Calculated properties

Task: estimate the RPBE on rescaled r²SCAN geometries result for (111) cleavage through a layer of substitutional Be on Rh sites in cubic rhodium metal in Fm-3m (Γ_Be = 4.0 nm⁻² (1 per 4 primitive 2D cells), cell charge q = 0, cleaved between atomic planes spaced by 2.19 Å) (remark: the same calculation in r2SCAN missed its lab check; may be of another magnetic state).
Answer: relaxed ΔW_sep per Be atom (bulk-to-surface E_seg, negative if embrittling) -0.03 eV and relative shift of the relaxed separation work from the pure-crystal value -0.5 %

Task: estimate the PBEsol on rescaled r²SCAN geometries result for (111) cleavage through a layer of substitutional Be on Al sites in cubic aluminum in Fm-3m (Γ_Be = 3.63 nm⁻² (1 per 4 primitive 2D cells), cell charge q = 0, cleaved between atomic planes spaced by 2.30 Å) (remark: the same calculation in r2SCAN missed its lab check).
Answer: relaxed ΔW_sep per Be atom (bulk-to-surface E_seg, negative if embrittling) 0.17 eV and relative shift of the relaxed separation work from the pure-crystal value 5.1 %